Computed values

compound	symmetry	functional	magnetic moment [μB/atom]
monoclinic In2Sc3KSe2S4	C2/m	r2SCAN+rVV10	0.00
rhombohedral ordered Sr0.5Ca0.5Te0.5Se0.5	R3m	r2SCAN+rVV10	0.00